Calculated properties

## amorphous SiO2 bearing 4.1 OH groups per square nanometer, C atom (in C6H16HfN2; bonded to 2 H, N and C; one of 2 alike) of the adsorbed product of the step O-H* + O-Hf(NEtMe)3* → (O)2Hf(NEtMe)2* + HNEtMe (earlier: Hf(NEtMe)4 binds at O-H and loses NEtMe as HNEtMe), θ = 0.69 nm⁻²
r2SCAN ΔSCF on r2SCAN+rVV10 geometries results
remark: its lab check passed, but had no case like this; one small patch, and a learned potential made the glass; the surface is metastable, as it has a lower form; the product may have lower forms
core-level C 1s binding energy (from the vacuum level of the adsorbate-free surface, calibrated to one measured line): 291.02 eV